Calculations on Mn$_{2}$TiSe$_{4}$ in P1 with DFT-r2SCAN yield a lattice parameter along the a axis of 3.700 Å, a lattice parameter b of 6.588 Å and a c-axis lattice parameter of 7.139 Å. Calculations on germanium replacing bismuth (GeBi) in Ga$_{2}$AsBi in I$\bar{4}$2d (25% Ge substitution) with DFT-PBEsol yield a calculated energy separation between the highest filled and lowest empty states of 0.000 eV.